Q: What does rev-vdW-DF2 give for the surface reaction BHCl_ads → BH_ads + Cl_ads on single-crystal Ru(0001) (remark: this method missed its lab check)?
A: The intrinsic activation energy of the surface step, from the adsorbed reactant is 0.38 eV.